Calculated properties

Compound, Space group, Functional, Change of the mean refractive index with pressure [10⁻³ per GPa], Largest stress-optic coefficient [per TPa], Largest acousto-optic figure of merit for longitudinal sound [10⁻¹⁵ s³/kg], Largest Brillouin figure n⁷p²/ρv [10⁻⁹ m² s/kg]
ZnHBr, P2₁2₁2₁, r2SCAN+rVV10, 44.03, 18.3, 51.24, 638.8